{"compound": "SbS", "space_group": "#164", "system": "biaxial ε_∥ = +1%, (0001) plane", "method": "LDA", "energy relative to the unstrained cell [meV/atom]": 1.472, "mean in-plane stress, positive in tension [GPa]": 0.949}
{"compound": "Ti4Co2AgIn4", "space_group": "#10", "system": "+2.4% biaxial strain parallel to (001), zero out-of-plane strain", "method": "SevenNet-l3i5 (machine-learned potential)", "energy relative to the unstrained cell [meV/atom]": 11.64, "mean in-plane stress, positive in tension [GPa]": 4.023}
{"compound": "K4OBr2", "space_group": "#139", "system": "+3% [110] uniaxial strain, lateral dimensions fixed", "method": "vdW-DF-cx", "energy relative to the unstrained cell [meV/atom]": 2.545, "uniaxial stress, positive in tension [GPa]": 0.834}
{"compound": "TaPd", "space_group": "#129", "system": "-2% uniaxial deformation along [100]", "method": "PET-OMat-S (machine-learned potential)", "energy relative to the unstrained cell [meV/atom]": 0.432, "uniaxial stress, positive in tension [GPa]": -0.479}
{"compound": "Zn2HgTe3", "space_group": "P1", "system": "+2.4% uniaxial strain along [001]", "method": "SevenNet-l3i5+D3(BJ) (machine-learned potential)", "energy relative to the unstrained cell [meV/atom]": 1.935, "uniaxial stress, positive in tension [GPa]": 0.960}
{"compound": "greenockite (CdS)", "system": "shear strain of +3% between the [0001] and [11-20] directions", "method": "Stillinger-Weber (force field)", "energy relative to the unstrained cell [meV/atom]": 2.725, "shear stress [GPa]": 1.188}
{"compound": "Rb2SiSb2", "space_group": "Ibam", "system": "+0.5% biaxial strain in the (010) plane", "method": "r²SCAN", "energy relative to the unstrained cell [meV/atom]": 0.280, "mean in-plane stress, positive in tension [GPa]": 0.228}
{"compound": "L10 AuCu", "space_group": "#123", "system": "biaxial ε_∥ = -3%, (100) plane", "method": "PBEsol", "remark": "doubtful", "energy relative to the unstrained cell [meV/atom]": 9.452}